## InGaZnO4 (amorphous, low density, 5.53 g/cm³), Ga atom (bonded to 4 O; 3.64 Å from the defect) at an O vacancy (charge +2; the missing O was bonded to 2 In and 1 Ga; nearest metals In at 2.2 Å, Ga at 2.3 Å, In at 2.4 Å, In at 3.3 Å and Ga at 3.6 Å)
LAK on r2SCAN geometries results
remark: such values missed their lab check; a learned potential made the glass
⁷¹Ga quadrupolar coupling constant C_Q: 17.5 MHz

## non-crystalline Ga2O3, Ga atom (bonded to 5 O; to 4 O without the defect; 3.63 Å from the defect) at an O vacancy (charge +2; the missing O was bonded to 3 Ga; nearest metals Ga at 2.4 Å, Ga at 2.5 Å, Ga at 2.6 Å, Ga at 3.5 Å and Ga at 3.5 Å)
LAK on r2SCAN geometries results
remark: such values missed their lab check; a learned potential made the glass; includes a lasting rearrangement of the glass
⁷¹Ga quadrupolar coupling constant C_Q: -14.2 MHz

## amorphous In-Ga-Zn-O (In:Ga:Zn = 2:2:1), Ga atom (bonded to 4 O at 1.82 to 1.90 Å) (the lower in coupling of 2 such), defect-free, melt-quenched sample 4
r2SCAN with semicore states results
remark: such values missed their lab check; a learned potential made the glass
⁷¹Ga quadrupolar coupling constant C_Q: -19.7 MHz

## amorphous GaZnO_x (Ga/Zn = 1/1), Ga atom (bonded to 4 O; 3.44 Å from the defect) at interstitial H (charge -1; as H on metal; nearest metals Ga at 1.6 Å, Zn at 2.4 Å, Ga at 3.0 Å, Ga at 3.2 Å and Zn at 3.3 Å)
DFT-r2SCAN results
remark: such values missed their lab check; a learned potential made the glass; usually not the lowest form at this charge
⁷¹Ga quadrupolar coupling constant C_Q: -13.7 MHz
asymmetry parameter of the nuclear quadrupole interaction: 0.84

## amorphous In-Ga-Zn-O (In:Ga:Zn = 1:2:1), Ga atom (bonded to 4 O at 1.79 to 1.90 Å), defect-free, melt-quenched sample 3
LAK on r2SCAN geometries results
remark: such values missed their lab check; a learned potential made the glass; the sign means little, as η is near 1
⁷¹Ga quadrupolar coupling constant C_Q: -29.9 MHz

## amorphous In-Ga-Zn-O (In:Ga:Zn = 1:3:2), Ga atom (bonded to 4 O; 2.93 Å from the defect) at an O vacancy holding one H (charge -1; as H on metal; the missing O was bonded to 2 In and 1 Ga; nearest metals Ga at 1.8 Å, In at 1.8 Å, In at 2.0 Å, Ga at 3.2 Å and Ga at 3.2 Å)
HSE06 on r2SCAN geometries results
remark: such values missed their lab check; a learned potential made the glass; it may ionize in a larger cell; metals trap two of the electrons, and in HSE06 such forms are almost never as stable as charge +1
⁷¹Ga quadrupolar coupling constant C_Q: 14.6 MHz